Computed values

- URhSi in Pnma: r2SCAN shortest Rh–Si distance 2.47 angstrom, shortest U–Rh distance 2.93 angstrom
- LaRuBN in P4/nmm: r2SCAN ρλ along the worst axis 80.2 ×10⁻¹⁶ Ω m²
- MnAl2Te4 in I-42m: r2SCAN+rVV10 3d-projected electron count per Mn site in the occupied bands 5.4, centroid of the occupied Mn 3d PDOS (E_VBM = 0) -3.05 eV, 3p-projected electron count per Al site in the occupied bands 1.8, 5s-projected electron count per Te site in the occupied bands 1.7, centroid of the occupied Te 5s PDOS (E_VBM = 0) -10.94 eV, 5p-projected electron count per Te site in the occupied bands 4.5
- Sr2MgAg2 in P4/mbm: r2SCAN L* (CIELAB colour) 87, CIELAB a* 1, b* 11, colour coordinate C* (CIELAB) 11